DFT results

formula & system & method & remark & result \\
\hline
CH$_3$C(CH$_2$)NC(CH$_3$)NC(CH$_2$)CH$_2$* + O* -> CH$_3$C(CH)NC(CH$_3$)NC(CH$_2$)CH$_2$* + OH* on Cu (111) & - & optB88-vdW//rev-vdW-DF2 & not checked against measurements & Δ$_r$E for separately adsorbed species -0.10 eV \\
Ru(CH$_2$C(CH)CH$_2$)* → Ru* + CH$_2$C(CH)CH$_2$* on Ru(10-11) & - & rev-vdW-DF2 & this method puts whole depositions too far uphill & Δ$_r$E for separately adsorbed species 0.05 eV \\
decomposition of adsorbed SiH$_3$N(C(CH$_3$)(NCH$_3$))(CH$_3$) to adsorbed SiH$_2$N(C(CH$_3$)(NCH$_3$))(CH$_3$) and adsorbed H over the Ni/Si-terminated (111) surface of NiSi & - & optB88-vdW//rev-vdW-DF2 & not checked against measurements & Δ$_r$E for separately adsorbed species -0.80 eV \\
C–O cleavage step CO(a) → C(a) + O(a) on the Mo(110) facet precovered by CO at a surface density of 7.1 per nm² & 1.12 nm² cell & rev-vdW-DF2 & not checked against measurements; the layer rearranges into a higher form than its reference, and a lower one may exist & Δ$_r$E for separately adsorbed species -1.65 eV \\
hydroxylated m-ZrO$_2$(-111) with 4.5 bridging OH/nm² & reaction Hf(NO3)4 → Hf(NO3)3* + NO3*, 1.33 nm² cell & ωB97M-V//r2SCAN+rVV10 & not checked against measurements & ΔE$_{rxn}$ (separated reactants → adsorbed products, surface annealed) -3.70 eV \\
elementary step SiH$_2$I* + * → SiHI* + H* on CoSi$_2$(111) with Si termination & - & r2SCAN+rVV10//rev-vdW-DF2 & not checked against measurements & Δ$_r$E for separately adsorbed species -0.49 eV \\
amorphous Ta$_2$O$_5$ film surface with an areal OH density of 4.7/nm² & reaction HfI4 → HfI3* + I*, 1.27 nm² cell & HSE06-D3(BJ)//r2SCAN+rVV10 & not checked against measurements; one patch of a glass that a learned potential made; the slab has a lower form & ΔE$_{rxn}$ (separated reactants → adsorbed products, surface annealed) -2.62 eV \\
the reaction SiH2OC(CH3)(CHC(CH3)(O))* → acac* + SiH2* on Si-terminated IrSi(011) (axes b < a < c) & acac: acetylacetonate & rev-vdW-DF2 & not checked against measurements & Δ$_r$E for separately adsorbed species 0.53 eV \\
the reaction Ir(Me-amd)* → Ir(CH3NC(CH3)NCH2)* + H* on Ir(111) & Me-amd: N,N'-dimethylacetamidinate & RPBE//rev-vdW-DF2 & this method puts whole depositions too far uphill & Δ$_r$E for separately adsorbed species 0.26 eV \\
clean InN(0001)-(2×2) with In adatoms & reaction H2(g) → H* + H* (dissociative adsorption; H goes to the In adatom and H to the In rest atom) at an adatom and the nearest rest atom (bare In and bare In), 1.30 nm² cell & RPBE//r2SCAN+rVV10 & not checked against measurements; its electronic state is in doubt; the path was followed in a higher electronic state & reaction energy from separated reactants to product -0.30 eV \\
Mo(NH)(CO)$_3$* dissociation to Mo(NH)(CO)$_2$* + CO* on β-Mo$_2$N(001) (Mo/N termination) & - & r2SCAN+rVV10//rev-vdW-DF2 & this method puts whole depositions too far uphill & Δ$_r$E for separately adsorbed species -0.21 eV \\
amorphous HfO2 with 6.7 OH per nm², carrying the product of O-H* + RuO4 → O-RuO3(OH)* & reaction RuO3(OH)* + H2 → RuHO2(OH)2*, 1.19 nm² cell & r2SCAN+rVV10 & not checked against measurements; one patch of a glass that a learned potential made; other bonds change too & final-state energy with products adsorbed, relative to reactants at infinite separation -0.25 eV \\
bare (110) face of tungsten & reaction [C4H10O3P]* + Mo(PhEt)2 → [C4H10O3P]Mo(PhEt)* + PhEt (Mo(PhEt)2 = bis(ethylbenzene)molybdenum) at a full inhibitor layer of butylphosphonic acid (bound by BuPO3H2 → PC4H10O3* + ½ H2; 5.4 per nm²), less one molecule per cell,, 1.48 nm² cell & rev-vdW-DF2//r2SCAN+rVV10 & not checked against measurements; the reference layer relaxed to a lower form & ΔE$_{rxn}$ (separated reactants → separated products) 2.54 eV \\
the reaction Al(CH2CHCH2)(C2H5)2* → Al(CH2CHCH2)(C2H5)* + C2H5* on Al/Ir-terminated IrAl(110) & - & r2SCAN+rVV10//rev-vdW-DF2 & this method puts whole depositions too far uphill & Δ$_r$E for separately adsorbed species -0.27 eV \\
the reaction TaCl5* + SiCl3* → TaCl4* + SiCl4* on Si-terminated TaSi2(10-12) & - & optB88-vdW//rev-vdW-DF2 & this method puts whole depositions too far uphill & Δ$_r$E for separately adsorbed species 0.60 eV \\
bond cleavage in CH$_3$F* yielding CH$_3$* + F* on ε-TaN(10-11) terminated by N atoms & - & RPBE//rev-vdW-DF2 & not checked against measurements & Δ$_r$E for separately adsorbed species -3.01 eV \\
amorphous porous organosilicate (SiCOH) with a 2:3 molar ratio of methyl groups to silicon (Si$_{27}$C$_{18}$O$_{45}$H$_{54}$ structural model) & reaction Si-O + HBr → Si-Br + H-O of one molecule with one Si-O bond, at one 1.63 Å bond picked for a low product, with the attacked Si bonded to 3 O and 1 C, and the leaving O to 2 Si at an angle of 151° to the bond & rev-vdW-DF2 on r2SCAN+rVV10 geometries & the same calculation in r2SCAN+rVV10 missed its lab check on reaction energies; the glass is a bond-switching model & ΔE$_{rxn}$ (vs. free molecule + empty glass, negative = favourable) -0.21 eV \\
the reaction CO* → C* + O* on Rh(111) precovered with 6.0 CO per nm² & 1.01 nm² cell & RPBE//rev-vdW-DF2 & not checked against measurements & Δ$_r$E for separately adsorbed species 1.66 eV \\
dissociation of adsorbed CHNH$_2$ into adsorbed CHNH and H on Mo/Si-terminated tetragonal MoSi$_2$(110) & - & rev-vdW-DF2 & not checked against measurements & Δ$_r$E for separately adsorbed species -0.65 eV \\
NiAl(110) with 4.3 F per nm² on its terrace & etch step *AlF2 + *F → AlF3(g) (the Al is an adatom, and takes F from the terrace), 0.92 nm² cell & r2SCAN+rVV10 & not checked against measurements & reaction energy to the separated products 1.44 eV; energy change of the surface reaction up to the adsorbed products, without desorption -0.75 eV; desorption energy of the volatile product 2.19 eV; ΔE$_{rxn}$ with the product adsorbed in its lowest-energy form found -0.82 eV; ΔE$_{des}$ of the volatile product from its most stable adsorbed configuration located 2.26 eV \\
(110) face of rutile TiO$_2$ without adsorbates & etch step *TiBr + HBr(g) → *TiBr-Br + H (on 1 O) (HBr splitting its H-Br bond; once the site has reacted with 1 HBr), 1.15 nm² cell & rev-vdW-DF2//r2SCAN+rVV10 & not checked against measurements; other bonds change too; sensitive to the slab's thickness; the product isn't quite the equation's & reaction energy relative to the separated reactants -0.37 eV \\
otherwise saturated Cl/Si(001)-(2×1) surface & reaction GeH2(g) → GeH2* (addition to dangling bonds; the Ge atom bridges the two sites) at the two atoms of one dimer (bare Si and bare Si), 2.36 nm² cell & HSE06-D3(BJ)//r2SCAN+rVV10 with a ωB97M-V cluster correction & not checked against measurements & reaction energy ΔE (separated reactants → product) -3.05 eV \\
W(C$_6$H$_6$)* → W* + C$_6$H$_6$* on Si-terminated WSi$_2$(112) in its tetragonal structure & - & rev-vdW-DF2 & this method puts whole depositions too far uphill & Δ$_r$E for separately adsorbed species 1.78 eV \\
reaction of adsorbed HI with adsorbed O to give adsorbed OH and adsorbed I on the (110) surface of RhAl terminated by both Al and Rh & - & optB88-vdW//rev-vdW-DF2 & not checked against measurements & Δ$_r$E for separately adsorbed species -1.38 eV \\